Calculated properties

elemental silicon (Fd-3m), interstitial B at the perfect screw dislocation, Burgers vector 1/2⟨110⟩, line along ⟨110⟩, core structure: glide set, reconstructed with a double period, one defect per 15.4 Å of line
functional: DFT (r2SCAN)
remark: not checked against measurements
(+1/-1) transition level above the bulk valence band maximum for the defect in bulk material: 0.64 eV

GaAs (F-43m), Ga on As's site at the As core of the 30° Shockley partial, Burgers vector 1/6⟨112⟩, line along ⟨110⟩, glide plane (111), core structure: glide set, with its core atoms paired along the line, one defect per 16.0 Å of line
functional: DFT (r2SCAN)
remark: not checked against measurements; includes the potential of a charged line, which depends on the cell
core-site defect level (0/-1) above bulk E$_v$: 0.25 eV
core-site defect level (-1/-2) above bulk E$_v$: 0.52 eV